Computed values

At the hybrid DFT (HSE06) level, Zr4V3CrGe4 [C2/m] (at 5 GPa) shows a volume of 16.0 Å3/atom.